Calculated properties

MgAl2O4 (amorphous), one Ne atom, at one cell's bottleneck, in a ring of 2 Al, 2 Mg and 4 O atoms, centred 1.86 Å from the nearest atom of the undisturbed glass, closest contact Ne to Al 2.13 Å, at the transition state by r2SCAN+rVV10 (remark: a learned potential made the glass) -> net atomic charge on Ne (Bader) -0.08 e, maximum atomic displacement of the glass 0.39 Å, energy cost of deforming the glass 0.66 eV
amorphous SnO2, one Ne atom, at one cell's lowest site, centred 1.49 Å from the nearest atom of the undisturbed glass, closest contact Ne to O 2.38 Å, at rest by r2SCAN+rVV10 (remark: a learned potential made the glass; bonds of the glass change) -> net atomic charge on Ne (Bader) -0.05 e, maximum atomic displacement of the glass 0.93 Å, energy cost of deforming the glass 0.18 eV, locked-in strain energy following removal of the guest species 0.04 eV